Simulation summary

Within PBEsol, AlB7P8 [P3m1] is found to have a bulk modulus of 150 GPa.
Cd$_{3}$Hg$_{3}$S$_{2}$Se$_{4}$ [P3m1] was studied in r2SCAN+D3(BJ)-ATM, where its calculated band gap equals 0.15 eV.
Si$_{3}$C [R3m] (at 5 GPa) was studied in r²SCAN (remark: doubtful: the k-mesh, or the interpolation on it, may be too coarse), where its volume equals 14.1 Å³ per atom.
La$_{3}$RuZn$_{2}$ intermetallic [P4/mmm] was studied in rev-vdW-DF2, where its lowest optical phonon at the zone centre (negative if imaginary) equals 43.77 cm⁻¹.
BaPdF$_{6}$ (barium palladium fluoride) [Fm$\bar{3}$m] was studied in HSE06, where its calculated smallest direct gap equals 4.543 eV.
Within MACE-MPA-0 (machine-learned potential), Zr3HfSi4 [Pm] (remark: without LO-TO splitting) is found to have a highest zone-center phonon frequency of 350 cm⁻¹.
CsCdP [P-6m2] was studied in PBEsol (remark: doubtful: the gap is so narrow that the bands may be inverted), where its hole mass (harmonic mean over directions) equals 0.187 m_e.
NbWGe$_{2}$Si$_{2}$ [C2/m] was studied in PBEsol, where its bulk modulus equals 189 GPa.
Within rVV10, Ga$_{3}$P$_{2}$As [Imm2] (remark: doubtful: it includes the strain energy of another functional's geometry) is found to have a formation energy of -0.36 eV per atom.
P$_{4}$Te$_{3}$ [R$\bar{3}$m] was studied in PBEsol, where its density of states within about 0.2 eV of the Fermi level equals 0.175 states/eV per atom, its shear modulus (Hill average) equals 40.16 GPa, its Young's modulus (Hill average) equals 100.0 GPa, its elastic constant C11 equals 122.8 GPa, its elastic constant C12 equals 51.13 GPa and its elastic constant C13 equals 42.18 GPa.
Hf$_{3}$Ag$_{2}$AuZn$_{6}$ intermetallic [Immm] was studied in SOGGA, where its volume equals 15.8 Å³ per atom.
Au$_{2}$WS$_{4}$ (gold tungsten sulfide) [I$\bar{4}$2m] was studied in LDA, where its lowest optical phonon at the zone centre (negative if imaginary) equals 42.12 cm⁻¹.
NaMg$_{2}$InS$_{4}$ (sodium magnesium indium sulfide) [I$\bar{4}$2m] was studied in PBEsol, where its mean electronic relative permittivity equals 4.385, its long-wavelength refractive index (mean over directions) equals 2.094 and its birefringence (extraordinary less ordinary index) equals 0.055.
SrSnSe$_{2}$ (strontium tin selenide) [R$\bar{3}$m] was studied in LDA, where its formation energy equals -1.32 eV per atom.
Cu$_{3}$Mn intermetallic [R$\bar{3}$m] was studied in HSE12s (remark: not the ground state), where its net magnetic moment equals 1.16 μB per atom.
Within PET-OMat-S (machine-learned potential), In$_{2}$Ni$_{2}$BiSb (indium nickel bismuth antimonide) [P$\bar{4}$m2] is found to have a highest zone-centre vibration of the computed cell of 169.7 cm⁻¹ and an energy of mixing from InNiSb and InNiBi in the F-43m structure of 4.486 meV/atom.